- ZrTiGe2O8 (Immm), at 5 GPa: PET-OMat-S (machine-learned potential) min. optical phonon freq. at Γ (imag. as negative) 18.97 cm⁻¹